Computed values

Task: estimate the PBEsol result for an isolated sheet of SnSb2S2Te2 (under an in-plane biaxial strain of -1%).
Answer: mean distance to the nearest neighbour 2.849 Å, height between the outermost atoms 10.19 Å, shortest distance from Te to its first shell of neighbours 2.896 Å and longest distance from Te to its first shell of neighbours 2.944 Å